[GGA-PBEsol] Ba2TlNbO6 (space group Fm-3m): total-energy difference E − E_I4/m = 5.71 meV/atom